DFT results

Task: estimate the HSE06 on r2SCAN geometries result for an O atom (bonded to 2 Ga and 2 Zn; 3.56 Å from the defect) at interstitial H (charge +1; as a hydroxyl; nearest metals Ga at 2.4 Å, Zn at 2.5 Å, Zn at 2.6 Å, In at 2.9 Å and Zn at 2.9 Å) in a-InGaZnO4 obtained at a quenching rate of 270 K ps⁻¹ (remark: such values missed their lab check; a learned potential made the glass; includes a lasting rearrangement of the glass).
Answer: ¹⁷O C_Q -4.42 MHz